Computed values

## tetragonal CdBeSi2As4 (I-4)
HSE results
average volume per atom: 21.3 Å3/atom

## tetragonal Cu7SrP8N16 (I-4)
B3LYP results
average volume per atom: 10.5 Å3/atom

## orthorhombic Co4ThHo (Pmmm)
r²SCAN results
average volume per atom: 18.0 Å3/atom

## K16SnSi7Se8S16 (Cm)
r2SCAN+rVV10 results
average volume per atom: 28.3 Å3/atom